We ran PBEsol on HfTi11N16 (Pm, no. 6) (remark: doubtful: the cell and its end members may not have kept one structure) and found that its energy of mixing from Hf3N4 and Ti3N4 in the Pnma structure is 6.372 meV/atom.

When Hf7Ti5N16 (Pm) is calculated with HSE06 (remark: doubtful: the cell and its end members may not have kept one structure), the energy of mixing from Hf3N4 and Ti3N4 in the Pnma structure is 31.25 meV/atom.

When Hf11TiN16 (Pm, no. 6) is calculated with HSE06 (remark: doubtful: the cell and its end members may not have kept one structure), the energy of mixing from Hf3N4 and Ti3N4 in the Pnma structure is 4.214 meV/atom.